| Crystal | Case | Functional | Remark | κ<sub>L</sub> reduction at 300 K [%] | Increase in thermal resistivity at 300 K [m K/kW] |
|---|---|---|---|---|---|
| bromellite (beryllium oxide) | vacancy on the Be sublattice, defects of charge -2 at 1×10²⁰ cm⁻³, no scattering by free electrons or holes, mean over crystal directions | HSE06 (partly with r²SCAN force constants) + T-matrix and Boltzmann transport | the same calculation in r2SCAN missed its lab check on dopants that give free carriers; the defect's scattering is probably a little low; a lower structure may have been missed; this charge state may not be the stable one | 50 | 2.6 |